Calculated properties

RPBE run on Ar lattice diffusion in face-centred cubic Rh (remark: the same calculation in r2SCAN missed its lab check) finished: excess energy of Ar on a substitutional site over the most favorable Ar configuration there = 0.00 eV, energy difference between the substitutional Ar–vacancy pair on Rh sites and the most stable state of Ar there = 0.38 eV
B3LYP-D4/C-PCM run on first TS of Si-N bond scission by HF in aqueous solution (SiF3-NHSiF3 cluster model of silicon nitride), 3 further explicit waters, etchant at 1 mol/L, associative path; at this point: Si-F forms and 2 H transfers finished: r(Si–N_leaving) = 1.690 Å, magnitude of the imaginary vibrational frequency = 63 cm-1, Si-F distance (forming bond) = 2.433 Å, attack angle relative to the bond to the leaving group = 80 °
DFT-r2SCAN run on Zr (No. 194), cobalt on a zirconium site at an I2-type (0001) stacking fault finished: m_Co at the fault-plane nearest site = 1.98 μ_B, μ(Co) far from the fault = 1.72 μ_B
PBEsol on HSE06 geometries run on monoclinic Ga2O3, In_Ga-Zn_Ga associate, charge 0, spin 1/2, on the Ga site with 4 O at a mean 1.84 Å and the Ga site with 6 O at a mean 2.00 Å, about Cs symmetry, nucleus: Ga with 6 O at 1.88 to 2.10 Å, 4.35 Å from the atom with the most spin, mean of 2 alike finished: integrated spin magnetization in the atom's Voronoi volume = 0.001 electrons
DFT-HSE06 run on V_O defect in the interface region of GeO2 on Ge(111), site in the amorphous GeO2 film, 1.4 Å off interface 1, CN = 2 (Ge) (remark: one site in one model) finished: total spin magnetisation in charge state 0 = 0.00 μ_B, nearest Ge–Ge spacing across the vacancy for q = 0 = 2.51 Å
DFT-HSE06 run on cubic GaP, point defect Au_Ga, charge -1, spin 1/2, about Cs symmetry, nucleus: P with 4 Ga at 2.36 to 2.38 Å, 7.69 Å from the atom with the most spin, mean of 2 alike (remark: the isotropic part lacks core polarization) finished: smallest-magnitude principal value of the ³¹P hyperfine tensor = 20.0 MHz, ³¹P hyperfine parameter Ayy (principal value of intermediate magnitude) = 20.6 MHz, largest-magnitude principal value of the ³¹P hyperfine tensor = 47.6 MHz
HSE06 on r²SCAN geometries run on a-InGaO (In:Ga = 1:2), Ga atom (bonded to 4 O; 2.89 Å from the defect) at an O vacancy holding one H (charge -1; as H on metal; the missing O was bonded to 2 In and 1 Ga; nearest metals In at 1.6 Å, Ga at 1.8 Å, In at 2.5 Å, Ga at 3.1 Å and Ga at 3.3 Å) (remark: such values missed their lab check; a learned potential made the glass; metals trap two of the electrons, and in HSE06 such forms are almost never as stable as charge +1) finished: ⁷¹Ga quadrupole coupling constant (C_Q) = -15.8 MHz
ωB97M(2) with measured sublimation enthalpies and rev-vdW-DF2's formation energy of the solid run on reaction 2 Ni(iPr-dad)2(g) + 3 AlH3(N(CH3)3)(g) → Ni2Al3(s) + 3 N(CH3)3(g) + 32/3 CH3CCH(g) + 19/6 H2(g) + 8 NH3(g), iPr-dad: 1,4-diisopropyl-1,4-diazabutadiene (remark: the same calculation in ωB97M-V missed its lab check) finished: ΔH_298K for the reaction = 14.62 eV
HSE06-D3(BJ)//r²SCAN+rVV10 run on bulk CoCl2 (R-3m), etch reaction CoCl2(s) + Hdmae(g) → CoCl(dmae)(g) + HCl(g) (dmae = 2-dimethylaminoethoxide) (remark: only r2SCAN+rVV10 has a lab check's verdict; its electronic state is in doubt) finished: overall ΔE per removed atom = 2.34 eV
DFT-r2SCAN run on SiC (No. 186), O interstitial at the C core of the vacancy-type Frank partial, polytype 4H, Burgers vector b = 1/4[0001], line sense ⟨11-20⟩, fault lying in (0001), best core structure located, defects 12.3 Å apart along the core (remark: this method missed its lab check in Si; the clean core has a lower form, which was corrected for) finished: binding energy to the dislocation (positive = attractive) at a Fermi level 0.57 eV above the VBM = 5.37 eV, binding energy to the dislocation (positive = attractive) at a Fermi level 1.74 eV above the VBM = 4.27 eV
HSE06 on r²SCAN geometries run on amorphous In-Zn oxide (In:Zn = 2:1), O atom (bonded to 3 In; 3.35 Å from the defect) at interstitial H (charge +1; as a hydroxyl; nearest metals Zn at 2.3 Å, In at 2.6 Å, In at 2.7 Å, In at 2.8 Å and In at 3.0 Å) (remark: such values missed their lab check; a learned potential made the glass) finished: oxygen-17 quadrupolar coupling C_Q = 3.65 MHz
HISS + transition-state theory with r²SCAN prefactors run on interstitial Cl in amorphous In-Ga-Zn oxide (In:Ga:Zn = 5:1:6), mean over sites (remark: a learned potential made the glass; not checked against measurements; a lower hop is often missed; one hop doesn't show how mobile it is) finished: log10 Γ for the lowest-barrier hop of Cl to another site, Γ in s⁻¹, q = -1, 100 °C = -8.6, log10 Γ for the lowest-barrier hop of Cl to another site, Γ in s⁻¹, q = -1, 250 °C = -2.4, log10 Γ for the lowest-barrier hop of Cl to another site, Γ in s⁻¹, q = -1, 400 °C = 1.1
harmonic transition-state theory on RPBE//rev-vdW-DF2 run on reaction RuCl* → Ru* + Cl* on Ru/Si-terminated CsCl-type RuSi(110) precovered with 14.4 Si per nm², slab area 0.97 × 10⁻¹⁴ cm² per cell (remark: an adsorbed state may be short-lived; the surface itself rearranges) finished: log10 kf(200 °C) in s⁻¹ = 12.4, log10 kf(300 °C) in s⁻¹ = 12.5, log10 kf(400 °C) in s⁻¹ = 12.5
HSE06 ΔSCF on r²SCAN geometries run on amorphous In-Ga-Zn oxide (In:Ga:Zn = 10:1:1), O atom (neighbours In at 2.13 Å (which has 4 O), In at 2.21 Å (5 O), In at 2.38 Å (6 O), In at 2.40 Å (5 O); 2.5 Å from the defect) at an O vacancy (charge +2; the missing O was bonded to 4 In; nearest metals In at 2.3 Å, In at 2.5 Å, In at 2.5 Å, In at 3.1 Å and In at 3.6 Å) (remark: not checked against measurements; a learned potential made the glass; without the cell's charged background, about 0.2 eV higher per unit of positive charge) finished: oxygen 1s core-level binding energy minus its mean value in the film without defects = 0.43 eV
r²SCAN+rVV10 run on monoclinic HfO2(001) surface after amination, with 3.8 bridging NH2 per nm² and 3.8 bridging OH per nm², band of the Hf-O stretch of O bonded to Hf and Mo (mixed with the skeletal bend at Mo bonded to Cl, N and four O; the lower in wavenumber of 2 such; one mode per cell) at the reacting site after the step N-H* + MoO2Cl2 → N-MoO2Cl* + HCl, computational cell 1.1 nm² in area (remark: not checked against measurements; the product may have lower forms; less sure, as it couples to atoms that were held) finished: integrated IR absorption intensity per cell, polarised along the surface normal = 2.0 km/mol
ωB97M-V/SMD//B3LYP-D4 run on the first transition state in the aqueous oxidation of the Si-H bond of SiH-H on an edge of a ten-atom cage cut from silicon and capped with H, as on a (100) face (a cluster model of silicon) by H2O2 with NH3, 3 further explicit waters, etchant at 1 mol/L, its parts already together, multistep oxidation; at this point: Si-O forms finished: Si-H Wiberg bond order (bond to the leaving group) = 0.93, IAO atomic charge at the Si centre = 0.34 e, q_IAO(leaving H) = -0.13 e, Wiberg bond index of the forming Si–O bond = 0.12
DFT-r2SCAN run on MoSi2 (No. 139), one B atom captured by the Mo monovacancy, B with 4 Si and 3 Mo neighbors finished: B LVM energy (lowest of 3 modes, fixed host) = 64 meV, B vibrational energy ħω (middle of three modes, frozen host lattice) = 85 meV, energy of the highest of the three local vibrational modes of B in a frozen host lattice = 91 meV
r²SCAN ΔSCF on r²SCAN+rVV10 geometries run on amorphous Al2O3 surface with OH at an areal density of 7.2 nm⁻², N atom (in NH; bonded to H, and to O of the surface; accepting an H bond from O) of reacted atomic N (turned into NH (with H from the slab, on O)), 0.90 nm⁻² coverage (remark: not checked against measurements; one small patch, and a learned potential made the glass; the surface is metastable, as it has a lower form; other products may be lower; about the mean of a spin-split line) finished: N 1s binding-energy shift excluding final-state relaxation, relative to N coordinated to 3 H in gaseous NH3 = 1.85 eV
DFT-HSE06 run on hexagonal GeO2, F_O-F_O associate, charge +1, spin 1/2, about C1 symmetry, nucleus: Ge with 4 O at 1.73 to 1.74 Å, 3.39 Å from the atom with the most spin (remark: this charge is never the stable one; the isotropic part lacks core polarization) finished: ⁷³Ge hyperfine principal value A1 (ordered by increasing magnitude) = -28.8 MHz, germanium-73 hyperfine tensor eigenvalue with the middle absolute value = -28.9 MHz, principal component of A(⁷³Ge) with the largest absolute value = -33.7 MHz
HSE06 on r²SCAN geometries run on amorphous In-Ga-Zn-O (In:Ga:Zn = 1:3:6), Zn atom (neighbours O at 1.93, 1.95, 2.02, 2.25 and 2.32 Å; nearest metal Ga at 2.99 Å; 5.19 Å from the defect) at an O vacancy holding one H (charge 0; as H on metal; the missing O was bonded to 2 Ga and 2 Zn; nearest metals Ga at 1.8 Å, Ga at 2.1 Å, Zn at 2.5 Å, Zn at 2.9 Å and Zn at 2.9 Å) (remark: not checked against measurements; a learned potential made the glass; the isotropic part lacks core polarization; this form is never the stable one in HSE06) finished: a_iso(⁶⁷Zn) = 14.2 MHz, ⁶⁷Zn hyperfine coupling Axx (smallest-magnitude principal value) = 13.6 MHz, intermediate-magnitude principal value of the ⁶⁷Zn hyperfine tensor = 13.7 MHz, ⁶⁷Zn hyperfine coupling Azz (largest-magnitude principal value) = 15.4 MHz
r²SCAN + defect scattering theory run on TiSi2 (No. 63), rearranged defect that replaces one Ti with B (remark: not checked against measurements; less reliable, as a host atom has left its site) finished: Δρ0,avg/c in the dilute limit = 73.4 μΩ cm per at.%, specific residual resistivity along the a axis (dilute limit) = 54.1 μΩ cm per at.%, specific residual resistivity along the b axis (dilute limit) = 121 μΩ cm per at.%, Δρ0,c per at.% in the dilute limit = 45.0 μΩ cm per at.%
HSE06 on r²SCAN+rVV10 geometries run on Be/O co-substituted wurtzite Al0.75Sc0.25N (2.08% of cation sites Be, 2.08% of anion sites O), zero external stress, random alloy modelled by one Al35Sc12BeN47O SQS (remark: this method missed its lab check) finished: calculated electronic band gap (counting any defect levels) = 4.80 eV
DFT-PBEsol run on polar orthorhombic (Pca21) ZrO2 with S on 1.56% of the anion sites, stress-free, Zr32O63S cell (remark: not checked against measurements) finished: average high-frequency dielectric constant ε∞ = 5.65
DD-RSH-CAM run on Zn2SnO4 (P4122), Ta on Zn's site, on the 4a site with 6 O neighbours at a mean 2.13 Å (remark: a lower state may be missing) finished: ZPL position for hole capture by a center of charge +2 = 4.12 eV, reorganization energy for hole capture by the q = +2 defect = 1.05 eV, average vibrational quantum for hole capture by a center of charge +2 = 75 meV, Huang–Rhys factor S (lower bound, hole capture, q = +2) = 14.1, classical barrier for nonradiative hole capture in charge state +2 = 2.24 eV, photoluminescence peak energy for radiative recombination of a valence-band hole with the defect in charge state +2 = 3.07 eV